| Formula | Case | Theory | Remark | Mixing energy relative to isostructural V₂Cl₃Br₃ and V₂F₃Br₃ sheets [meV/atom] |
|---|---|---|---|---|
| V₂ClF₂Br₃ | sheet | PBE | doubtful: the cell and its end members may not have kept one structure | -13.06 |
| V₂Cl₂FBr₃ | sheet | HSE03 | doubtful: it includes the strain energy of another functional's geometry | -23.14 |